* AlN (0001) face with adsorbed fluorine (F/top-layer Al atomic ratio = 0.75), surface Al atom (bonded to 3 N and F; 1.8 Å below the adsorbate-free surface's top heavy atom) beside intact adsorbed acetic acid, areal coverage of 1.00 per square nanometer: r2SCAN ΔSCF on r2SCAN+rVV10 geometries (remark: its lab check passed, but had no case like this; the slab has an unscreened polarization field; the slab's own field lowers the top's lines by roughly 0.55 eV against the substrate's; its calibration, in a metal, may not carry over; a bond of the surface opens) Al 2p3/2 BE (vs. E_vac of the adsorbate-free surface, one-point calibration to experiment) 80.93 eV
* polar Pca2₁ ZrO2 containing Be on 3.12% of cation sites together with compensating O-site vacancies on 1.56% of O sites, (111) film with ε_xx = ε_yy = 0% in the film plane, one Zr31BeO63 SQS supercell, all polar units switched together via the tetragonal phase: HSE06 on r2SCAN+rVV10 geometries (remark: not checked against measurements) switching barrier E_b 20.6 meV per formula unit
* β-Si3N4(0001) functionalized with NH2 at 6.0/nm² and NH at 6.0/nm², band of the rock of NH2 bonded to Si (mixed with the Si-N stretch of NH2 bonded to Si; motion of the slab's own bonds; the higher in wavenumber of 2 such; 5 modes per cell) at the reacting site before the step N-MoF5* + NH3 → N-MoF4(NH2)* + HF (earlier: MoF6 binds at N-H and loses F as HF; one surface proton had also moved), lateral cell size 1.5 nm²: rev-vdW-DF2 (remark: such values missed their lab check in r2SCAN+rVV10) harmonic band position averaged over modes with intensities as weights 851 cm-1
* AuAl2 (purple plague) (space group Fm-3m, no. 225), N(i)-v(Al) associate: RPBE (remark: not checked against measurements; a lower pair with a displaced host atom isn't counted; only metastable, as the same atoms are lower as a pair) relative formation energy of N (most stable site = 0) under extreme Au-rich conditions, at which a native defect forms at no energy cost 0.29 eV, relative formation energy of N (most stable site = 0) under extreme Al-rich conditions, at which a native defect forms at no energy cost 2.00 eV, E_f − E_f,min for N sites at mid-range chemical potentials 0.85 eV
* amorphous In-Zn oxide (In:Zn = 2:1), O atom (of a hydroxyl; neighbours In at 2.13 Å (which has 5 O), Zn at 2.25 Å (4 O), In at 2.28 Å (6 O); H at 1.018 Å; 1.02 Å from the defect) at interstitial H (charge +1; as a hydroxyl; nearest metals In at 2.5 Å, In at 2.6 Å, Zn at 2.7 Å, In at 2.8 Å and Zn at 2.9 Å): LAK on r2SCAN geometries (remark: such values missed their lab check; a learned potential made the glass; the sign means little, as η is near 1) ¹⁷O QCC (C_Q) 3.36 MHz, electric-field-gradient (EFG) asymmetry η 0.99
* m-hafnia, Si(Hf)-Cu(i) associate, charge 0, C1 symmetry, local vibrational mode: the 2nd highest of 2, mainly a stretch of O-Si: PBEsol at r2SCAN's lattice (remark: its lab check passed, but had no case like this) harmonic wavenumber 878 cm-1
* bare Cu(111) slab, surface Cu atom (bonded to 9 Cu, and to C of the adsorbate; 0.1 Å above the adsorbate-free surface's top heavy atom; one of 3 alike) beside the adsorbed product of the step Me* → CH2* + H* (earlier: Me is adsorbed alone), areal coverage of 1.14 per square nanometer: r2SCAN+rVV10 (remark: the product may have lower forms) lower end of the Cu–Cu bond-length range 2.49 Å, maximum Cu–Cu bond length 2.62 Å, distance from surface Cu to the bonded C atom of the adsorbate 2.01 Å
* SiHCl2 adsorbed on Ni/Si-terminated NiSi(111) precovered with 1.9 dmap per nm², 1.54 nm² cell, dmap: 1-dimethylamino-2-propoxide: RPBE//rev-vdW-DF2 (remark: the same calculation in rev-vdW-DF2 missed its lab check on clean surfaces; the layer has a lower arrangement that the search missed) ΔE_f (vs. HCl(g), SiH4(g), H2(g)) -2.06 eV